DFT results

NiFe2Co (P-6m2) by WC → total magnetic moment per atom 1.77 μ_B/atom
V4Co3Ni5Sn4 (P-43m, #215) by SCAN → total magnetic moment per atom 0.82 μ_B/atom
B2 CoFe (Pm-3m, #221), (110) surface, 10.0 Å film by GGA-PBE → total magnetic moment per atom 2.27 μ_B/atom
MnFeNi (I4mm, #107), (110) surface, 6.9 Å film by r2SCAN+rVV10 (remark: not the ground state) → total magnetic moment per atom 2.45 μ_B/atom
SbTiO3 (R3m, #160), (11-20) surface, 8.5 Å film by DFT-LDA → total magnetic moment per atom 0.03 μ_B/atom
L21 FeCo2Ge, (110) surface, 4.1 Å film by GGA-PBE → total magnetic moment per atom 1.33 μ_B/atom
Fe4Ni (I4/mmm) by GGA-PBEsol → total magnetic moment per atom 2.25 μ_B/atom; vs measured: Fe0.8Ni0.2 (alloy): saturation moment per atom = 2.22 μB
AlVSe2S2 (Pm, #6), ultrathin sheet, 2 layers by PBE+D3(BJ) → total magnetic moment per atom 0.06 μ_B/atom